Task: estimate the LAK result for tetragonal Zr₂WAg (space group P4/mmm).
Answer: calculated E_gap 0.00 eV

Q: What does r2SCAN give for tetragonal Mg₂ZrTiPd₄Bi₄ (space group I4̄)?
A: The calculated E_gap is 0.00 eV.

Q: What does r2SCAN give for orthorhombic RhCo₅Ir₃ (space group Imm2)?
A: The calculated E_gap is 0.00 eV.

Q: What does HSE06 give for rhombohedral CdZn₄Se₄Te (space group R3m) ((0001)-plane biaxial strain: -1%)?
A: The calculated E_gap is 0.63 eV.

Q: What does N12 give for B27 TiSi (under +2.4% shear between [001] and [100])?
A: The calculated E_gap is 0.00 eV.
Experimentally, unstrained TiSi (Pnma) has a band gap of 0 eV (metallic, no gap).

Q: What does HSE06@PBE give for trigonal MgZn₅S₃Te₃ (space group P3m1) (uniaxially strained by +0.75% along [112̄0])?
A: The calculated E_gap is 1.28 eV.

Task: estimate the GW (G₀W₀@r2SCAN) result for In2Al3N5 (space group C2/m).
Answer: calculated E_gap 3.18 eV

Task: estimate the HSE06 result for monoclinic BaAu₂SiS₃Se (space group C2) (C2 site ordering, fraction of unlike pairs = 50%).
Answer: calculated E_gap 1.88 eV

Q: What does rMS-RPBEl give for orthorhombic CBr₂S₄ (space group Pna2₁)?
A: The calculated E_gap is 2.12 eV.

Task: estimate the HSE06 result for tetragonal Sc₂CuO₄ (space group I4/mmm).
Answer: calculated E_gap 0.00 eV

Q: What does HSE06 give for Rh3Ni3Ru2Al8 (space group P4/mmm) (-0.5% biaxial strain in the (001) plane)?
A: The calculated E_gap is 0.00 eV.

Q: What does HSE06 give for trigonal Sn₃Ge₂Si₃ (space group P3m1)?
A: The calculated E_gap is 0.00 eV.

Task: estimate the r2SCANh result for monoclinic PtAgO₂ (space group P2/m).
Answer: calculated E_gap 1.40 eV

Task: estimate the vdW-DF3-opt2 result for tetragonal HfCuIr₂Co₂Al₂ (space group P4̄m2).
Answer: calculated E_gap 0.00 eV

Task: estimate the HSE06 result for monoclinic Co₃CuNi₄ (space group P2/m).
Answer: calculated E_gap 0.00 eV

Q: What does CAM-B3LYP give for LiNbO3-type ZnTiO3 (space group R3c)?
A: The calculated E_gap is 7.73 eV.
In the lab, ZnTiO3 (R-3) shows a band gap of 3.1 eV.

Q: What does HSE06 give for monoclinic CrPt₅ (space group Pm) (uniaxially strained by +1.2% along [010])?
A: The calculated E_gap is 0.00 eV.

Q: What does HSEsol give for tetragonal Rh₄CuAl₅ (space group P4/mmm)?
A: The calculated E_gap is 0.00 eV.

Task: estimate the DD-r2SCANH result for triclinic C₈H₁₆N₂O₈S₂ (space group P1̄) (pressure: 4.5 GPa).
Answer: calculated E_gap 6.13 eV

Q: What does HSE06 give for Sc2OsCu (space group P4/mmm)?
A: The calculated E_gap is 0.00 eV.

Q: What does BLYP give for tetragonal Zn₂GePbAs₄ (space group I4̄2m)?
A: The calculated E_gap is 0.00 eV.

Q: What does DD-RSH-CAM give for monoclinic SiO₂ (space group Cc)?
A: The calculated E_gap is 10.89 eV.
In the lab, SiO2 (phase not stated) shows a band gap of 9.0 eV (300 K).

Q: What does r2SCAN+SOC give for rhombohedral Sr₂Cu₂Al (space group R3̄m) ((0001)-plane biaxial strain: +2.4%)?
A: The calculated E_gap is 0.00 eV.

Task: estimate the HSEsol result for hexagonal TiCrP (space group P6̄2m) ((0001)-plane biaxial strain: +0.8%).
Answer: calculated E_gap 0.00 eV

Task: estimate the RS-DDH result for orthorhombic SiS₂ (-4.5% equibiaxial strain in (010), other strain components zero).
Answer: calculated E_gap 4.37 eV

Task: estimate the BEEF-vdW result for monoclinic La₆PAs₅ (space group C2/m).
Answer: calculated E_gap 0.00 eV

Task: estimate the PBE0 result for monoclinic C₇H₁₃ClN₂O₅ (space group P2₁/c).
Answer: calculated E_gap 6.93 eV

Q: What does r2SCAN give for PtNi2CuAl4 (space group P4mm)?
A: The calculated E_gap is 0.00 eV.

Q: What does r2SCAN+D3(BJ) give for C5H8Cl8Nb2O5 (space group P21/c)?
A: The calculated E_gap is 2.70 eV.

Task: estimate the revPBE0 result for AlS (space group P-3m1).
Answer: calculated E_gap 3.12 eV

Task: estimate the HSE06 result for monoclinic CuGe₂Sb₃ (space group Cc) (pressure: 1 GPa).
Answer: calculated E_gap 0.00 eV

Q: What does LDA give for hexagonal Pt₂GeSi₂ (space group P6₃/mmc)?
A: The calculated E_gap is 0.00 eV.